Computed values

With r²SCAN+rVV10, we obtain for strontium manganese carbide (SrMnC) (P4/nmm) a modulus of the manganese nuclear quadrupole coupling e²Qq/h of 43.6 MHz, a Mn NQR frequency ν_NQR (highest line) of 13.1 MHz, an EFG tensor eigenvalue Vzz for C of 0.69 ×10²¹ V/m² and a ηQ(C) of 0.00.